DFT (PBE) run on ZnNi4Zr [F-43m], titanium incorporated on the zirconium sublattice (Ti_Zr), 1 out of 4 finished: N(E) within ~0.4 eV of EF = 0.709 states/eV per atom
LDA (VWN) run on WTaS3Te [P3m1], nitrogen incorporated on the sulfur sublattice (N_S) (site 3 of 3), 16.7% N-doped finished: N(E) within ~0.4 eV of EF = 0.324 states/eV per atom
DFT (PBEsol) run on NbZrN2 [Pmma] finished: N(E) within ~0.4 eV of EF = 0.396 states/eV per atom
DFT (PBEsol) run on CsCl-type AlIr, iron incorporated on the aluminum sublattice (Fe_Al), 1 out of 16 (remark: doubtful) finished: N(E) within ~0.4 eV of EF = 0.299 states/eV per atom, electron spin polarization in an energy window around EF = -29.69 %
DFT (PBE) run on hcp osmium, substitutional ruthenium (Ru_Os), 1 out of 36 finished: N(E) within ~0.4 eV of EF = 0.612 states/eV per atom
DFT (PBEsol) run on Ti2ZrHfN4 [I-4m2], molybdenum incorporated on the titanium sublattice (Mo_Ti) (site 1 of 2), 1 out of 8 finished: N(E) within ~0.4 eV of EF = 0.403 states/eV per atom
LAK run on Al4CuRu [R-3m], neutral copper antisite on the ruthenium site (Cu_Ru), supercell of 24 atoms finished: N(E) within ~0.4 eV of EF = 0.370 states/eV per atom
r²SCAN+rVV10 run on IrPtSi2 [Pmn21], (100) surface, 7.1 Å film finished: N(E) within ~0.4 eV of EF = 0.410 states/eV per atom
revPBE run on Ga4As3N [P-43m] (remark: doubtful) finished: N(E) within ~0.4 eV of EF = 0.093 states/eV per atom
DFT-LDA run on In4Ag3 [Amm2] finished: N(E) within ~0.4 eV of EF = 0.325 states/eV per atom
rev-vdW-DF2 run on Nb2AsP [Imm2] finished: N(E) within ~0.4 eV of EF = 0.311 states/eV per atom
DFT (PBE) run on Zn4TeSeO2 [P-42m] (remark: doubtful) finished: N(E) within ~0.4 eV of EF = 0.086 states/eV per atom
r2SCAN meta-GGA run on Na2ZnTaO4 [P-6m2], neutral Na-on-Zn antisite, 32-atom cell finished: N(E) within ~0.4 eV of EF = 0.096 states/eV per atom
SCAN run on AlRu2Ta [P4/mmm] (remark: doubtful: the average over energy may be far from the value at the Fermi level itself, and can even change the other way) finished: N(E) within ~0.4 eV of EF = 0.207 states/eV per atom
PBE+D3(BJ) run on Pt5S2Se8 [C2/m] finished: N(E) within ~0.4 eV of EF = 0.236 states/eV per atom
DFT-LDA run on SnGe6Pb [P3m1], indium incorporated on the germanium sublattice (In_Ge) (site 4 of 6), 1 out of 24 finished: N(E) within ~0.4 eV of EF = 0.135 states/eV per atom
r2SCAN meta-GGA run on SnGa2Ag9 [P-3], neutral tin antisite on the gallium site (Sn_Ga), supercell of 36 atoms finished: N(E) within ~0.4 eV of EF = 0.294 states/eV per atom
GFN1-xTB (tight binding) run on Ge7Si [R3], Sb substituting for Ge (site 2 of 3), 14.3% Sb (remark: doubtful: it relaxed to a cell whose proportions differ from the given one's by over 8%) finished: N(E) within ~0.4 eV of EF = 0.281 states/eV per atom
DFT (PBEsol) run on ordered Sn0.25Si0.25Ge0.5 [R3m], neutral germanium vacancy (V_Ge) (next to 1 Si and 3 Sn), supercell of 28 atoms finished: N(E) within ~0.4 eV of EF = 0.222 states/eV per atom
revPBE run on B2 ZnY [Pm-3m] finished: N(E) within ~0.4 eV of EF = 0.912 states/eV per atom
DFT (PBEsol) run on Pd2TiZrSi4 [Pm], neutral silicon vacancy (V_Si) (site 2 of 4), supercell of 32 atoms finished: N(E) within ~0.4 eV of EF = 0.511 states/eV per atom
r2SCAN meta-GGA run on Ni3CoSi8 [Cmmm], copper incorporated on the nickel sublattice (Cu_Ni) (site 1 of 2), 1 out of 6 finished: N(E) within ~0.4 eV of EF = 0.224 states/eV per atom
DFT (PBEsol) run on Cr3Si [Pm-3n] finished: N(E) within ~0.4 eV of EF = 0.708 states/eV per atom
r2SCAN meta-GGA run on Co3Ti3Si2Ge [P-6] finished: N(E) within ~0.4 eV of EF = 0.660 states/eV per atom